Simulation summary

- cubic perovskite LaO3Sc [Pm-3m]: r2SCAN+rVV10 (remark: doubtful: it includes the strain energy of another functional's geometry) energy of formation -3.8 eV/atom
- AgBr4CuRb [P4/nmm]: PBEsol energy of formation -0.7 eV/atom
- CrVCN [P4/mmm]: MACE-MPA-0 (machine-learned potential) energy of formation -0.5 eV/atom
- Cl2Co [C2/m]: SevenNet-0 (machine-learned potential) (remark: not the ground state; doubtful: it includes the strain energy of another functional's geometry) energy of formation -0.6 eV/atom; vs observed: Cl2Co (R-3m): formation enthalpy -325.4 kJ/mol, or -1.124 eV/atom (298 K)
- KLaO6Zr2 [Pmm2]: PBE energy of formation -3.4 eV/atom
- Co2PtMn [Pmmm]: SevenNet-0 (machine-learned potential) (remark: not the ground state; doubtful: it relaxed to a cell whose proportions differ from the given one's by over 8%) energy of formation 0.0 eV/atom
- Ba2GaO6Ta [Fm-3m]: PBEsol energy of formation -2.9 eV/atom
- β-MgCl2 [P-3m1]: SevenNet-0+D3(BJ) (machine-learned potential) energy of formation -2.0 eV/atom; vs observed: MgCl2 (chloromagnesite, R-3m): formation enthalpy -153.28 kcal/mol
- Ba3ZrRu2O9 [P4/mmm]: PBEsol energy of formation -2.4 eV/atom
- Al8Ni4Y [I4/mmm]: PBE energy of formation -0.6 eV/atom
- C4GeSi5 [R3m]: LDA energy of formation 0.0 eV/atom
- O3S3Sc4 [P2/m]: SCAN (remark: doubtful: it includes the strain energy of another functional's geometry) energy of formation -2.7 eV/atom